DFT results

Compound; Space group; System; Theory; Remark; Electron affinity [eV]
GaAuSe2; #33; (010) surface plane, 8.5 Å thick layer; r2SCAN; -; 3.66
LaS2; #62; (100) surface plane, 12.1 Å thick layer; r2SCAN; -; 3.45
UO2F2; #166; 2D sheet, 1L; r²SCAN+D3(BJ); -; 6.40
WLa2N4; #70; (010) surface plane, 10.6 Å thick layer; HSE06; -; 2.56
CsHSe; R3m; (11-20) surface, 8.4 Å film; sX-LDA; -; 1.84
KNa2VO4; I-42m; (100) surface, 14.3 Å film; r2SCAN; -; 2.60
CdZnSe2; R3m; (11-20) surface, 10.3 Å film; r2SCAN; -; 4.08
MnBa2B2O6; #12; (010) surface plane, 8.0 Å thick layer; r2SCAN; not the ground state; 1.95
Zn3Be2Se5; #160; (11-20) surface plane, 5.8 Å thick layer; PBEsol; -; 4.03
InCuTe2; #31; (100) surface plane, 6.6 Å thick layer; HISS+SOC; -; 4.15
In4PSb3; R3m; (11-20) surface, 4.5 Å film; PBEsol; -; 3.73
Sr4SbTe2Cl; #139; (100) surface plane, 16.3 Å thick layer; PBEsol; -; 2.67